{"compound": "Sm3FeO6", "space_group": "Cmc21", "method": "r2SCAN+U", "incompressibility [GPa]": 143}